W2TeSe3 (P63/mmc) by r2SCAN+rVV10 -> formation energy -0.47 eV atom⁻¹
B12Ba2CuKSe2 (No. 20) by r2SCAN -> formation energy -0.55 eV atom⁻¹
ThPtGe (P6$_3$/mmc) by r2SCAN -> formation energy -1.19 eV atom⁻¹
Ca$_3$Mg$_8$RuRh$_3$ (I4/mmm) by r2SCAN -> formation energy -0.28 eV atom⁻¹